First-principles data

* CoRuAlSi (Pmmm, orthorhombic): r²SCAN optical reflectivity R at 450 nm 48 %, optical reflectivity R at 550 nm 49 %, optical reflectivity R at 633 nm 46 %, optical reflectivity R at 650 nm 46 %
* Tm2Ni2Al (Immm, orthorhombic): r²SCAN optical reflectivity R at 450 nm 51 %, optical reflectivity R at 550 nm 53 %, optical reflectivity R at 633 nm 57 %, optical reflectivity R at 650 nm 57 %
* HfRh2Au (P4/mmm, tetragonal): r²SCAN optical reflectivity R at 450 nm 60 %, optical reflectivity R at 550 nm 56 %, optical reflectivity R at 633 nm 52 %, optical reflectivity R at 650 nm 51 %
* Ta3Ni2Si (Fd-3m, cubic): r²SCAN optical reflectivity R at 450 nm 52 %, optical reflectivity R at 550 nm 53 %, optical reflectivity R at 633 nm 56 %, optical reflectivity R at 650 nm 56 %
* Y6BiAs2Se3 (C2/m, monoclinic): r²SCAN+rVV10 optical reflectivity R at 450 nm 30 %, optical reflectivity R at 550 nm 23 %, optical reflectivity R at 633 nm 19 %, optical reflectivity R at 650 nm 18 %
* ZrPdAs2 (P4/nmm, tetragonal): r²SCAN optical reflectivity R at 450 nm 56 %, optical reflectivity R at 550 nm 56 %, optical reflectivity R at 633 nm 60 %, optical reflectivity R at 650 nm 61 %
* UCoAs2 (P4/nmm, tetragonal): r²SCAN optical reflectivity R at 450 nm 51 %, optical reflectivity R at 550 nm 48 %, optical reflectivity R at 633 nm 53 %, optical reflectivity R at 650 nm 54 %
* Sr3Zn2Bi4 (C2/m, monoclinic): r²SCAN+rVV10 optical reflectivity R at 450 nm 46 %, optical reflectivity R at 550 nm 45 %, optical reflectivity R at 633 nm 43 %, optical reflectivity R at 650 nm 42 %
* BaPd2SnSe4 (I-42m, tetragonal): r²SCAN+rVV10 optical reflectivity R at 450 nm 27 %, optical reflectivity R at 550 nm 34 %, optical reflectivity R at 633 nm 31 %, optical reflectivity R at 650 nm 31 %
* Zr9Ni11 (I4/m, tetragonal): r²SCAN optical reflectivity R at 450 nm 52 %, optical reflectivity R at 550 nm 50 %, optical reflectivity R at 633 nm 50 %, optical reflectivity R at 650 nm 51 %
* Hf3Ni2RhGa3 (P-62m): r²SCAN optical reflectivity R at 450 nm 55 %, optical reflectivity R at 550 nm 51 %, optical reflectivity R at 633 nm 47 %, optical reflectivity R at 650 nm 47 %
* Nb6IrSb (Pm-3, cubic): r²SCAN optical reflectivity R at 450 nm 64 %, optical reflectivity R at 550 nm 63 %, optical reflectivity R at 633 nm 67 %, optical reflectivity R at 650 nm 68 %
* CaZn2BiSb (P3m1): r²SCAN+rVV10 optical reflectivity R at 450 nm 51 %, optical reflectivity R at 550 nm 46 %, optical reflectivity R at 633 nm 44 %, optical reflectivity R at 650 nm 44 %
* YZnIn6 (P4/mmm, tetragonal): r²SCAN optical reflectivity R at 450 nm 78 %, optical reflectivity R at 550 nm 80 %, optical reflectivity R at 633 nm 80 %, optical reflectivity R at 650 nm 80 %
* YNiCuIn (F-43m, cubic): r²SCAN optical reflectivity R at 450 nm 34 %, optical reflectivity R at 550 nm 57 %, optical reflectivity R at 633 nm 63 %, optical reflectivity R at 650 nm 64 %
* Fe2CoAl (Immm, orthorhombic): r²SCAN optical reflectivity R at 450 nm 50 %, optical reflectivity R at 550 nm 49 %, optical reflectivity R at 633 nm 51 %, optical reflectivity R at 650 nm 51 %